{"compound": "Tc2SrBa3N6", "space_group": "P-3m1", "method": "r2SCAN shifted to the HSE06 gap", "refractive index at long wavelengths": 2.33, "electronic permittivity": 5.45, "refractive index at 589 nm": 2.48, "birefringence at long wavelengths": 0.160, "birefringence at 589 nm": 0.142, "onset of direct absorption at 1 per μm [eV]": 2.69}
{"compound": "C2H6N4O4PRb", "space_group": "Fdd2", "method": "r2SCAN+rVV10 shifted to the HSE06 gap", "refractive index at long wavelengths": 1.62, "electronic permittivity": 2.63, "refractive index at 589 nm": 1.64, "birefringence at long wavelengths": 0.102, "birefringence at 589 nm": 0.109, "Abbe number": 56}
{"compound": "MnRbAtO6", "space_group": "P312", "method": "r2SCAN shifted to the HSE06 gap", "refractive index at long wavelengths": 2.06, "electronic permittivity": 4.25, "refractive index at 589 nm": 2.19, "birefringence at long wavelengths": 0.265, "birefringence at 589 nm": 0.359, "onset of direct absorption at 1 per μm [eV]": 2.68}
{"compound": "Bi2CdZrO6", "space_group": "R3", "method": "r2SCAN shifted to the HSE06 gap with spin–orbit coupling", "refractive index at long wavelengths": 2.32, "electronic permittivity": 5.36, "refractive index at 589 nm": 2.42, "birefringence at long wavelengths": 0.086, "birefringence at 589 nm": 0.112, "Abbe number": 16}
{"compound": "ZnMgKCl5", "space_group": "C2/c", "method": "r2SCAN+rVV10 shifted to the HSE06 gap", "refractive index at long wavelengths": 1.68, "electronic permittivity": 2.82, "refractive index at 589 nm": 1.70, "birefringence at long wavelengths": 0.020, "birefringence at 589 nm": 0.022, "Abbe number": 47}
{"compound": "AtI", "space_group": "Cmcm", "method": "r2SCAN shifted to the HSE06 gap with spin–orbit coupling", "refractive index at long wavelengths": 2.89, "electronic permittivity": 8.33, "refractive index at 589 nm": 4.90, "birefringence at long wavelengths": 1.617, "birefringence at 589 nm": 4.421, "onset of direct absorption at 1 per μm [eV]": 1.95}
{"compound": "Rb2SeCl4", "space_group": "I4/mmm", "method": "r2SCAN+rVV10 shifted to the HSE06 gap", "refractive index at long wavelengths": 1.83, "electronic permittivity": 3.36, "refractive index at 589 nm": 1.89, "birefringence at long wavelengths": 0.380, "birefringence at 589 nm": 0.443, "Abbe number": 18}
{"compound": "UBa2Cs3S6", "space_group": "C2/m", "method": "r2SCAN+rVV10 shifted to the HSE06 gap", "refractive index at long wavelengths": 2.05, "electronic permittivity": 4.19, "refractive index at 589 nm": 2.13, "birefringence at long wavelengths": 0.037, "birefringence at 589 nm": 0.046, "Abbe number": 15}